crystal & case & method & DOS near E_F (about ±0.2 eV) [states/eV per atom] \\
\hline
CeSn3 & (111) film, about 8 Å thick & GGA-PBE & 1.964 \\